DFT results

Task: estimate the PBEsol result for MgLa$_{2}$Ag (Fm-3m) (remark: without LO-TO splitting).
Answer: highest zone-center phonon frequency 205 cm-1

Task: estimate the MACE-MPA-0 (machine-learned potential) result for ZrFe$_{4}$Au (F-43m) (-1.5% biaxial strain in (001), no Poisson relaxation) (remark: without LO-TO splitting).
Answer: highest zone-center phonon frequency 235 cm-1

Task: estimate the PET-MAD-S 1.6 (machine-learned potential) result for Ga$_{2}$InAsSb$_{2}$ (Imm2) (+3% axial strain in the [001] direction) (remark: without LO-TO splitting).
Answer: highest zone-center phonon frequency 229 cm-1

Q: What does PBEsol give for HfPdCu4 (F-43m) (remark: without LO-TO splitting)?
A: The highest zone-center phonon frequency is 360 cm-1.